Ru segregated at the Σ5 (310)[001] symmetric tilt grain boundary in fcc Rh, 0.91 nm² per solute atom by r2SCAN (remark: this method missed its lab check) -> E_seg,min (from a bulk Rh substitutional site, negative if bound) -0.09 eV